First-principles data

When a neutral Se vacancy (VSe) (next to 3 Ge) in rhombohedral ScGeSbSe₄ (R3m) (28-atom cell, chemical potentials of the pure elements) is calculated with r2SCAN+rVV10, the formation energy E_f is 2.78 eV.
We ran r2SCAN on orthorhombic Ba₄Zn₃Al (Pmm2) and found that its density of states N(E) averaged over approximately EF ± 0.4 eV is 0.793 states/eV per atom.
When Ge replacing Au (GeAu) in L12 AuCu₃ (1 out of 8) is calculated with r2SCAN, the density of states N(E) averaged over approximately EF ± 0.4 eV is 0.288 states/eV per atom.
We ran HSE12 on neutral Mn on the Mg site (MnMg) (next to 12 Mg) in hexagonal Mg₁₄MnGa (P6̄m2) (48-atom supercell) and found that its cell spin magnetic moment is 18.06 μB and its largest atomic spin magnetic moment is 4.709 μB.
We ran r2SCAN on the (001) surface of RuP3 (P-1) (18.1 Å film) and found that its surface formation energy is 1.88 J/m2.
We ran LDA on Sc6Sn2Ge (P31m) and found that its density of states N(E) averaged over approximately EF ± 0.4 eV is 1.363 states/eV per atom.
We ran HSE06 on a neutral Sr interstitial (Srᵢ) in tetragonal Ba₄SrAu₂O₈ (I4/mmm) (30-atom cell, chemical potentials of the pure elements) (remark: doubtful: it includes the strain energy of another functional's geometry) and found that its formation energy E_f is 0.18 eV.
We ran SCAN+rVV10 on AlB2-type magnesium diboride (P6/mmm) and found that its density of states N(E) averaged over approximately EF ± 0.4 eV is 0.215 states/eV per atom.